First-principles data

monoclinic ZnSnAsP (22-3) surface in Cc, no. 9
functional: r²SCAN+rVV10
specific surface energy: 0.92 J/m^2